Calculated properties

compound & space group & case & experiment & theory & remark & result \\
\hline
Ti$_6$PdIn & Pm$\bar{3}$ & - & - & DFT (PBEsol) & - & bulk elastic modulus 132 GPa \\
L10 NiPt & P4/mmm & - & - & DFT (r2SCAN) & - & V/N 13.1 Å³ per atom \\
MoRh$_2$Al & P4/mmm & - & - & DFT (PBEsol) & - & heat of formation -0.63 eV atom⁻¹ \\
magnesium orthogermanate & I$\bar{4}$2m & - & Mg2GeO4 (olivine structure, Pnma): longitudinal speed of sound = 7.4 km/s (polycrystal, bulk density 3.97 g/cm3), transverse speed of sound = 4.16 km/s (polycrystal, bulk density 4.038 g/cm3) & AM05 & - & elastic stiffness constant C$_{33}$ 69.66 GPa; elastic stiffness constant C$_{44}$ 39.39 GPa; ν$_{VRH}$ 0.335; speed of sound (longitudinal, polycrystalline) 5.773 km/s; polycrystalline shear wave velocity 2.876 km/s; elastic-constant Debye temperature T$_D$ 401.3 K \\
Sc$_2$GaAl & Fm$\bar{3}$m & - & - & hybrid DFT (HSE06) & - & calculated band gap 0.00 eV \\
dilanthanum trisulfide & C2/c & - & La2S3 (γ, Th3P4-defect structure, I-43d): optical gap = 2.8 eV & hybrid DFT (HSE06) & - & calculated minimum direct energy gap 3.030 eV \\
TiPd$_2$Zn & P4/mmm & - & - & DFT (r2SCAN) & - & electronic DOS in a window of about ±0.2 eV centered on the Fermi energy 0.822 states/eV per atom; Fermi-surface average of v$_F$ 2.966 10⁵ m/s; orientationally averaged unscreened plasma frequency 3.970 eV; Drude plasma frequency for light polarized in the basal plane 4.431 eV; c-axis unscreened plasma energy 2.831 eV; ρ$_{0λ}$ averaged over transport directions 10.97 10⁻¹⁶ Ω m² \\
Ta$_2$Mo & Fmmm & - & - & PBEsol+DMFT & - & largest long-lived d-shell local moment in the paramagnetic state 0.072 Bohr magnetons; highest instantaneous on-site magnetic moment of the d electrons 1.736 Bohr magnetons; quasiparticle mass enhancement factor m*/m$_b$ 1.026 \\
HfSc$_3$Ni$_2$ & Fmm2 & - & - & DFT (r2SCAN) & - & heat of formation -0.26 eV atom⁻¹ \\
Ta$_5$NbN$_6$ & I4/mmm & - & - & DFT (r2SCAN) & - & electronic DOS in a window of about ±0.4 eV centered on the Fermi energy 0.631 states/eV per atom; highest zone-center phonon frequency of the computed cell 655.5 cm⁻¹ \\
IrSiGe & Pmn2$_1$ & - & - & HSE12s & - & calculated band gap 0.00 eV \\
GaAlP$_2$ & R$\bar{3}$m & +1% biaxial strain in the (0001) plane & - & SOGGA & without LO-TO splitting & highest Γ-point phonon frequency 463 cm⁻¹ \\
SrInF$_6$ & Fm$\bar{3}$m & - & - & DFT (PBEsol) & - & V/N 22.3 Å³ per atom \\
9R-zinc monosulfide & - & - & ZnS (cubic (-43m), F-43m): static permittivity = 8.37 & r2SCAN+D4 & - & ε(0) 8.3 \\
tin(IV) oxide & P3$_2$21 & - & SnO2 (tetragonal, P42/mnm): band gap = 3.54 eV (300 K) & LDA+U & - & calculated band gap 1.23 eV \\
Ta2Mo3 & Fmmm & - & - & HSEsol & - & lowest q = 0 optical phonon frequency ν$_{opt}$ (minus sign if imaginary) 85.39 cm⁻¹ \\